Simulation summary

| Crystal | Space group | Method | Volume [Å³/atom] |
|---|---|---|---|
| SrCu | R-3m, rhombohedral | HISS+SOC | 33 |